| Crystal | System | Method | Remark | Isotropic ⁶⁹Ga hyperfine coupling [MHz] | Principal ⁶⁹Ga hyperfine value (smallest in size) [MHz] | Principal ⁶⁹Ga hyperfine value (middle in size) [MHz] | Principal ⁶⁹Ga hyperfine value (largest in size) [MHz] |
|---|---|---|---|---|---|---|---|
| underdense amorphous InGaZnO₄ of density 5.24 g/cm³ | Ga atom (neighbours O at 1.85, 1.87 and 1.89 Å; nearest metal Zn at 2.84 Å; 1.78 Å from the defect) with the most spin in its sphere at an O vacancy (charge +1; the missing O was bonded to 2 Ga and 1 Zn; nearest metals Zn at 1.8 Å, Ga at 1.8 Å, Ga at 2.8 Å, Ga at 3.7 Å and In at 3.9 Å) | DFT (r2SCAN) | not checked against measurements; a learned potential made the glass; this method's Ga and In couplings were 30 to 70% too small in two measured radicals; the isotropic part lacks core polarization; this form is never the stable one in HSE06 | 2101 | 2029 | 2030 | 2244 |